Calculated properties

| Formula | Space group | Method | Remark | Result |
|---|---|---|---|---|
| wolframite-type NbGaO4 | - | r2SCAN | without LO-TO splitting | highest optical phonon frequency at Γ 826 cm⁻¹ |
| SrGeP | No. 129 | LDA | doubtful: it includes the strain energy of another functional's geometry | heat of formation -0.70 eV per atom |
| CuPd5 | No. 189 | PBEsol | doubtful | density of states within about 0.2 eV of the Fermi energy 1.856 states/eV per atom |
| Ni4La4As2SbP | No. 44 | optB86b-vdW | - | density of states within about 0.4 eV of the Fermi energy 0.576 states/eV per atom |